Computed values

With r2SCAN meta-GGA, we obtain for V₅TiC₆ [C2/m] a bulk modulus K of 311 GPa.

Calculations on Bi₃Pt₂Sb [P2₁] with r2SCAN+rVV10 yield a bulk modulus K of 103 GPa.

Calculations on GaTi₂Ge₃ [Amm2] with r2SCAN meta-GGA yield a bulk modulus K of 119 GPa.

With r2SCAN meta-GGA, we obtain for HfZr2Ge2 [P4/mbm] a bulk modulus K of 134 GPa.